DFT results

| crystal | symmetry | system | method | result |
|---|---|---|---|---|
| arsenic telluride | - | two-dimensional crystal | HSE06@PBE | conduction band minimum below the vacuum level 4.07 eV |
| BiTe3 | R3m, rhombohedral | - | GFN1-xTB (tight binding) | average volume per atom 27.8 Å³/atom |
| MoCoSi | F-43m, cubic | - | PBEsol | C44 90.17 GPa; largest atomic spin magnetic moment 0.333 Bohr magnetons; intraband plasma frequency ωp (isotropic average) 3.559 eV; ρ × λ (directional average) 9.360 10⁻¹⁶ Ω m²; Hill-averaged Poisson ratio 0.323; longitudinal sound velocity vl (polycrystalline) 6.838 km s⁻¹ |
| InVN2Cl2 | Cm, monoclinic | -3% isotropic strain within the (100) plane | r²SCAN | calculated smallest direct gap 1.686 eV |